Simulation summary

When Pt impurity in AlOs [Pm-3m] (element-rich limits at μ<sub>i</sub> = μ<sub>i</sub>(pure element) or where a vacancy formation energy reaches zero, other compounds neglected) is calculated with PBEsol on r2SCAN geometries (remark: the same calculation in r2SCAN missed its lab check; this route is in doubt), the equilibrium activation energy of diffusion by Os vacancies, from its most stable site (Os-rich) is 4.38 eV, the equilibrium activation energy of diffusion by Al vacancies, from its most stable site (Os-rich) is 8.55 eV, the equilibrium activation energy of diffusion by Os vacancies, from its most stable site (Al-rich) is 3.68 eV and the equilibrium activation energy of diffusion by Al vacancies, from its most stable site (Al-rich) is 10.66 eV.